Computed values

Crystal; System; Theory; Remark; Result
otherwise H-covered Si(001) with a (2×1) reconstruction; "reaction GeH2(g) → GeH2* (addition to dangling bonds; the Ge atom bridges the two sites) at the two atoms of one dimer (bare Si and bare Si), 2.36 nm² cell"; r²SCAN+rVV10; "this method missed its lab check on barriers; no saddle was found; the barrier from the intact adsorbed state is unknown"; Ea from the start of the path 0.00 eV
α-cristobalite SiO2(101) with 4.9 single silanols per nm²; "etch step (*O)3Zr(OH) + HF(g) + H2O(g) → (*O)3ZrF + H2O(g) + H2O(g) (HF replacing OH, with H2O as the proton's relay; Zr in place of the reacting Si atom), 1.63 nm² cell"; HSE06-D3(BJ)//r²SCAN+rVV10; "r2SCAN+rVV10 missed its lab check on barriers; a barrierless path may exist; a higher saddle may lie on the way; the saddle covers only a later part of the step; the saddle may be that of another motion"; "reaction barrier relative to the initial structure of the pathway 0.50 eV; transition-state energy relative to the separated reactants -1.54 eV; overall reaction barrier, taken as the greatest climb from any state to a later one on the energy profile including desorption 1.53 eV"